DFT results

Calculations on a surface Ga atom (bonded to 4 O, and to S of the adsorbate; 2.4 Å below the adsorbate-free surface's top heavy atom) beside intact adsorbed EtSH on amorphous InGaZnO4 bearing 6.9 OH groups per square nanometer (surface concentration Γ = 0.86 nm⁻²) with PBEsol ΔSCF on r²SCAN+rVV10 geometries (remark: its lab check passed, but had no case like this; one small patch, and a learned potential made the glass; the surface is metastable, as it has a lower form) yield a Ga 2p3/2 binding energy shift relative to the substrate peak of 0.46 eV. Calculations on a Ga atom (in CH4GaO; bonded to O and C, and to 2 O of the surface) of the adsorbed product of the step O-GaMe2* + H2O → O-GaMe(OH)* + CH4 (earlier: GaMe3 binds at O-H and loses Me as CH4) on silanol-terminated SiO2 (α-cristobalite, (101) face) with 4.9 single ≡Si–OH sites per nm² (surface concentration Γ = 0.61 nm⁻²) with r²SCAN ΔSCF on r²SCAN+rVV10 geometries (remark: not checked against measurements; the product may have lower forms) yield a ΔBE(Ga 2p3/2) relative to Ga bonded to 3 C in GaMe3(g) of 0.49 eV, an initial-state part of the Ga 2p3/2 shift (relative to Ga bonded to 3 C in gaseous GaMe3) of 0.69 eV and a final-state (screening) part of the Ga 2p3/2 shift (relative to Ga bonded to 3 C in gaseous GaMe3) of -0.20 eV. Calculations on a Ga atom (in CH3Ga; bonded to C, and to 3 Co of the surface) of reacted GaMe3 (split into CH3Ga (on Co) and 2 × CH3 (on Co)) on adsorbate-free Co (0001) facet (surface concentration Γ = 1.19 nm⁻²) with PBEsol ΔSCF on r²SCAN+rVV10 geometries (remark: not checked against measurements; other products may be lower) yield a core-level Ga 2p3/2 binding-energy shift (relative to Ga bonded to 3 C in gaseous GaMe3, after adding the adsorbate-free surface's work function) of -1.68 eV. With PBEsol ΔSCF on r²SCAN+rVV10 geometries, we obtain for a surface Ga atom (bonded to 5 O; 1.9 Å below the surface's top heavy atom; one of 4 alike) of hydroxyl-terminated beta-Ga2O3 (010) surface carrying 5.8 OH/nm² at terminal sites and 5.8 OH/nm² at bridging sites (remark: its lab check passed, but had no case like this) a Ga 2p3/2 binding energy shift relative to the substrate peak of 0.12 eV. Calculations on a Ga atom (bonded to C) of gaseous methylgallium (GaMe) (one molecule in free space) with r²SCAN ΔSCF on r²SCAN+rVV10 geometries (remark: its lab check passed, but lacked some of these elements) yield a ΔBE(Ga 2p3/2) relative to Ga bonded to 3 C in GaMe3(g) of 1.19 eV, an initial-state part of the Ga 2p3/2 shift (relative to Ga bonded to 3 C in gaseous GaMe3) of 0.41 eV and a final-state (screening) part of the Ga 2p3/2 shift (relative to Ga bonded to 3 C in gaseous GaMe3) of 0.78 eV. Calculations on a surface Ga atom (bonded to 3 N, and to Cl of the adsorbate; 0.1 Å below the adsorbate-free surface's top heavy atom) beside reacted SiH2Cl2 (split into ClH2Si (on Ga and N) and Cl (on Ga)) on clean GaN(10-10) surface (surface concentration Γ = 1.01 nm⁻²) with HSE06 ΔSCF on r²SCAN+rVV10 geometries (remark: its lab check passed, but had no case like this; other products may be lower) yield a Ga 2p3/2 binding energy shift relative to the substrate peak of 0.47 eV. Calculations on a surface Ga atom (bonded to 3 As, and to C of the adsorbate; 0.1 Å below the adsorbate-free surface's top heavy atom) beside reacted InMe3 (split into C2H6In (on As) and CH3 (on Ga)) on clean GaAs(110) surface (surface concentration Γ = 0.74 nm⁻²) with PBEsol ΔSCF on r²SCAN+rVV10 geometries (remark: its lab check passed, but had no case like this; other products may be lower) yield a Ga 2p3/2 binding energy shift relative to the substrate peak of -0.37 eV. With r²SCAN ΔSCF on r²SCAN+rVV10 geometries, we obtain for a Ga atom (in C4H10Ga; bonded to 2 C, and to 2 Ni and Al of the surface) of reacted GaEt3 (split into C4H10Ga (on Al and Ni) and C2H5 (on Al and Ni)) on bare NiAl(110) (coverage 1.08 per nm²) (remark: not checked against measurements; other products may be lower) a core-level Ga 2p3/2 binding-energy shift (relative to Ga bonded to 3 C in gaseous GaEt3, after adding the adsorbate-free surface's work function) of -1.90 eV, an initial-state part of the Ga 2p3/2 shift (relative to Ga bonded to 3 C in gaseous GaEt3, after adding the adsorbate-free surface's work function) of 1.02 eV and a final-state (screening) part of the Ga 2p3/2 shift (relative to Ga bonded to 3 C in gaseous GaEt3, after adding the adsorbate-free surface's work function) of -2.92 eV. Calculations on a Ga atom (in CH3Ga; bonded to C, and to 2 N and Al of the surface) of reacted GaMe3 (split into CH3Ga (on Al and N) and 2 × CH3 (on Al)) on clean AlN(10-10) surface (surface concentration Γ = 1.08 nm⁻²) with HSE06 ΔSCF on r²SCAN+rVV10 geometries (remark: not checked against measurements; other products may be lower) yield a ΔBE(Ga 2p3/2) relative to Ga bonded to 3 C in GaMe3(g) of -0.13 eV. With r²SCAN ΔSCF on r²SCAN+rVV10 geometries, we obtain for a Ga atom (bonded to 3 C, and to O of the surface) of intact adsorbed GaMe3 on OH/H-terminated Si(100)-(2×1) (one of each per dimer, all OH on the same side of the dimer row) (surface concentration Γ = 0.85 nm⁻²) (remark: not checked against measurements) a ΔBE(Ga 2p3/2) relative to Ga bonded to 3 C in GaMe3(g) of -2.27 eV, an initial-state part of the Ga 2p3/2 shift (relative to Ga bonded to 3 C in gaseous GaMe3) of -0.86 eV and a final-state (screening) part of the Ga 2p3/2 shift (relative to Ga bonded to 3 C in gaseous GaMe3) of -1.41 eV. With HSE06 ΔSCF on r²SCAN+rVV10 geometries, we obtain for a Ga atom (bonded to 3 C, and to O of the surface) of intact adsorbed GaMe3 on clean m-HfO2(-111) (surface concentration Γ = 0.76 nm⁻²) (remark: not checked against measurements) a ΔBE(Ga 2p3/2) relative to Ga bonded to 3 C in GaMe3(g) of -1.81 eV. With HSE06 ΔSCF on r²SCAN+rVV10 geometries, we obtain for a Ga atom (bonded to 3 C) of gaseous triethylgallium (GaEt3) (one molecule in free space) (remark: its lab check passed, but lacked some of these elements) a ΔBE(Ga 2p3/2) relative to Ga bonded to 3 C in GaMe3(g) of -0.39 eV.